According to DFT (r2SCAN), CaMnZnP<sub>2</sub> (P2<sub>1</sub>/m, no. 11) has a largest atom-resolved magnetic moment of 3.84 μ_B, a saturation magnetisation μ_0M_s of 0.00 T and an energy by which FM order is favored over the best competing order of -307 meV per magnetic atom.